r2SCAN+U shifted to the HSE06 gap run on TiMn7Ca6Sr2O24 (P1, no. 1) finished: index of refraction at 589 nm for light polarized almost perpendicular to the ac-plane = 2.91, index of refraction at 12° to the a-axis for a wavelength of 589 nm = 3.13, principal index of refraction at λ = 589 nm with vibration direction 13° from c = 3.15